{"compound": "NiVTa4", "space_group": "Amm2", "method": "PET-OMat-S (machine-learned potential)", "formation enthalpy [eV/atom]": -0.02}
{"compound": "Pd4AuIn", "space_group": "C2/m", "method": "DFT-HSE06", "theoretical band gap [eV]": 0.00}